Simulation summary

Au$_3$Cu (Pm$\bar{3}$m), (311) face, 7.2 Å thick film
functional: GGA-PBEsol
specific surface energy: 1.31 J m-2